Calculations on Nb₆MoMn in Cmmm with r2SCAN yield an average DOS within approximately ±0.4 eV of the Fermi level of 0.866 states/eV per atom and an energy difference ΔE with respect to the I4/mmm ordered configuration of -3.529 meV/atom.
With rev-vdW-DF2, we obtain for PN₂Cl₅ in P1 a calculated E_g (direct) of 2.577 eV.